Simulation summary

When CuCrO2 (Cmcm) is calculated with PBEsol+DMFT, the largest screened d-shell local moment in the paramagnetic phase is 2.889 Bohr magnetons and the maximum equal-time d-shell moment is 3.040 Bohr magnetons.
We ran PBEsol+DMFT on CoV (Pm-3m) and found that its largest screened d-shell local moment in the paramagnetic phase is 0.831 Bohr magnetons, its maximum equal-time d-shell moment is 1.987 Bohr magnetons and its mass enhancement m*/m is 2.269.
We ran PBEsol+DMFT on a (1 0 0) slab of Ni2CuIn (I4/mmm) (thickness t = 3.8 Å) and found that its largest screened d-shell local moment in the paramagnetic phase is 0.226 Bohr magnetons, its maximum equal-time d-shell moment is 0.978 Bohr magnetons and its mass enhancement m*/m is 1.754.
We ran PBEsol+DMFT on Co3NiAl3 (R3m) and found that its largest screened d-shell local moment in the paramagnetic phase is 0.682 Bohr magnetons and its maximum equal-time d-shell moment is 1.536 Bohr magnetons.